At the DFT (r2SCAN) level, trirutile-type MgTa2O6 shows a mass density of 7.81 g/cc and a cohesive energy E_c of 6.99 eV atom⁻¹.